First-principles data

* CoCl2(10-14) slab with one more CoCl2 unit, reaction Co* + 2 Cl* + en(g) → CoCl2(en)(g) (en = ethylenediamine) at the added Co atom (originally bonded to 4 Cl), 1.49 nm² cell: rev-vdW-DF2//r2SCAN+rVV10 (remark: not checked against measurements; its electronic state is in doubt) overall reaction energy per atom removed -0.67 eV
* gaseous HfCl2I, name: dichloroiodohafnium: binary-encounter-Bethe (BEB) theory on G0W0 levels//ωB97X-D3(BJ) (remark: not checked against measurements) electron-impact ionization rate coefficient (Maxwellian electrons, kT = 2 eV) 7e-16 m³/s, electron-impact ionization rate coefficient (Maxwellian electrons, kT = 3 eV) 5.1e-15 m³/s, electron-impact ionization rate coefficient (Maxwellian electrons, kT = 5 eV) 3e-14 m³/s, electron-impact ionization rate coefficient (Maxwellian electrons, kT = 10 eV) 1.4e-13 m³/s
* α-alumina, palladium interstitial (Pd(i)), in the lowest form on its migration path: r2SCAN (remark: not checked against measurements) relaxation volume (charge +2, Fermi level at the valence band top) 18.2 Å³, relaxation volume (charge +2, Fermi level at the conduction band bottom) 34.1 Å³
* a-InGaZnO (In:Ga:Zn = 3:2:1), O atom (bonded to 1 In, 1 Ga and 1 Zn; 3.91 Å from the defect) at interstitial H (charge -1; as a hydroxyl; nearest metals Ga at 2.5 Å, In at 2.6 Å, Zn at 2.6 Å, Zn at 3.0 Å and In at 3.1 Å): LAK on r2SCAN geometries (remark: such values missed their lab check; a learned potential made the glass; it may ionize in a larger cell; metals trap two of the electrons, and in HSE06 such forms are almost never as stable as charge +1; includes a lasting rearrangement of the glass) quadrupole coupling C_Q of ¹⁷O 4.84 MHz
* second intermediate (Int2) in aqueous OH⁻ cleavage of the Si-Si bond in the Si(SiH3)F2-SiH3 silicon cluster model, no further explicit waters, etchant at 1 mol/L, associative path; at this point: with the bond broken and a new group on the center: B3LYP-D4/C-PCM Si-Si distance (bond to the leaving group) 4.105 Å, Si-O distance (new bond) 1.607 Å, angle between the new bond and the bond to the leaving group 45 degrees
* otherwise H-passivated Ge(001)-2×1 surface, reaction AsCl3(g) → AsCl2* + Cl* (dissociative adsorption) at the two atoms of one dimer (bare Ge and bare Ge), 2.56 nm² cell: HSE06-D3(BJ)//r2SCAN+rVV10 (remark: r2SCAN+rVV10 missed its lab check on barriers; a barrierless path may exist) activation barrier (from the adsorbed state) 0.09 eV, transition-state energy (relative to the separated reactants) -0.67 eV, reverse barrier 2.05 eV, overall barrier (largest rise from any state to a later one) 0.09 eV
* clean monoclinic ZrO2 (-111) surface, reaction TiCl4 → TiCl3* + Cl* (dissociative adsorption), 1.33 nm² cell: HSE06-D3(BJ)//r2SCAN+rVV10 calculated gap of the thin slab with its surface states (before the step) 5.25 eV, highest occupied level of the slab (before the step, relative to vacuum) -7.57 eV, lowest unoccupied level of the slab (before the step, relative to vacuum) -2.32 eV, calculated gap of the thin slab with its surface states (at the transition state) 3.61 eV, calculated gap of the thin slab with its surface states (with the products adsorbed) 3.85 eV
* polar Pca2₁ Hf0.5Zr0.5O2 with anion-site N at 3.12% and charge-compensating O vacancies at 1.56% of the O sites, (111) film at +2% biaxial strain, one quasi-random Hf16Zr16O61N2 cell, lowest unconstrained path found for polarization reversal in 32 formula units: LDA (remark: not checked against measurements) switching barrier 31.4 meV per formula unit
* amorphous In-Ga-Zn oxide (In:Ga:Zn = 2:3:1), O atom (neighbours Ga at 1.93 Å (which has 4 O), In at 2.22 Å (6 O), Zn at 2.22 Å (4 O), In at 2.34 Å (6 O); 3.91 Å from the defect) at an O vacancy (charge +2; the missing O was bonded to 1 In and 2 Ga; nearest metals In at 1.9 Å, Ga at 2.5 Å, Ga at 2.6 Å, Ga at 3.0 Å and Ga at 3.3 Å): HSE06 on r2SCAN geometries (remark: such values missed their lab check; a learned potential made the glass) quadrupole coupling C_Q of ¹⁷O 3.10 MHz, field-gradient asymmetry η 0.62
* TiO2 (amorphous), one triplet O2 molecule, at one cell's bottleneck, centred 1.75 Å from the nearest atom of the undisturbed glass, closest contact O to O 2.00 Å: PBE0-D3(BJ) on r2SCAN+rVV10 geometries (remark: not checked against measurements; a learned potential made the glass; bonds of the glass change; the search can miss sites where the gas takes an electron or reacts; what the saddle joins is unconfirmed; the gas is partly an ion, which semilocal DFT favours; some of the gas's spin passes to the glass; a lower path may be missing; the top is approximate, as no saddle converged) barrier to permeation (highest point of the easiest path through the glass, relative to the free gas) 3.92 eV, barrier to diffusion (highest point of the easiest path through the glass, relative to the lowest site) 2.66 eV
* β-Si3N4(0001) with 6.0 NH2 and 6.0 NH per nm², band of the scissor of NH2 bonded to Si (mixed with the scissor of NH2 bonded to Hf; one mode per cell) at the reacting site before the step N-Hf(NH2)(NMe2)2* + NH3 → N-Hf(NH2)2(NMe2)* + HNMe2 (earlier: Hf(NMe2)4 binds at N-H and loses NMe2 as HNMe2, then NH3 replaces the grafted group's NMe2 with NH2, releasing HNMe2), 1.5 nm² cell: r2SCAN+rVV10 (remark: not checked against measurements) infrared intensity (per cell, field normal to the surface) 0.0 km/mol
* ordered Hf0.5Zr0.5O2 in No. 7, titanium–nitrogen complex (Ti(Hf)–N(O)), polar orthorhombic phase, Hf and Zr in alternate (001) planes, charge -1, on the O site with 2 Hf at 2.12 to 2.24 Å and 2 Zr at 2.15 to 2.26 Å, atom: N with 1 Ti at 1.90 Å, 2 Zr at 2.15 to 2.26 Å and 1 Hf at 2.23 Å, part of the defect: r2SCAN ΔSCF (remark: such values missed their lab check) core-level N 1s binding-energy shift (relative to N on O's site at charge -1) 0.28 eV, initial-state part of the N 1s shift (relative to N on O's site at charge -1) 0.46 eV, final-state (screening) part of the N 1s shift (relative to N on O's site at charge -1) -0.18 eV